Simulation summary

crystal & case & functional & remark & 0 K thermochemical threshold energy [eV] \\
\hline
dissociative electron attachment to gas-phase GeCl$_{4}$(py) yielding GeCl$_{4}$⁻ and pyridine & py: pyridine & PBE0-D3(BJ)//ωB97X-D3(BJ) & not checked against measurements & -1.81 \\
dissociation of an isolated SiHFBrI molecule into SiHFI and Br⁻ upon capture of a free electron & - & B2GP-PLYP-D3(BJ)//ωB97X-D3(BJ) & not checked against measurements & 0.70 \\
the gas-phase dissociative ionization e⁻ + AlMe2(vinyl) → AlMe2 + C2H3⁺ + 2 e⁻ & - & r2SCAN-D4//ωB97X-D3(BJ) & not checked against measurements & 12.38 \\
the gas-phase dissociative electron attachment e⁻ + IrO2F → IrO2 + F⁻ & - & PBE0-D3(BJ)//ωB97X-D3(BJ) & not checked against measurements & 0.79 \\